Simulation summary

At the HSE06-D3(BJ) level, the band of the antisymmetric Si-C stretch of CH3 bonded to Si (mixed with the rock of CH3 bonded to Si; one mode per cell) at the reacting site after the step O-H* + SiMe3(NMe2) → O-SiMe3* + HNMe2 on α-quartz SiO2(10-10) with a vicinal silanol density of 7.6 nm⁻² (supercell cross-section 1.3 nm²) (remark: not checked against measurements; the product may have lower forms; less sure, as it couples to atoms that were held) shows an IR intensity per cell from the dynamic dipole normal to the surface of 0.1 km/mol.
According to r2SCAN+rVV10, the band of the C-H stretch of CH2 bonded to C and N (the 4th highest in wavenumber of 4 such; one mode per cell) at the reacting site after the step Si-H* + Hf(NEt2)4 → Si-Hf(NEt2)3* + HNEt2 on dimerized Si(100) slab (2×1 reconstruction, one terminal H per dimer atom) (supercell cross-section 1.2 nm²) (remark: not checked against measurements; the product may have lower forms) has an IR intensity per cell from the dynamic dipole normal to the surface of 4.2 km/mol.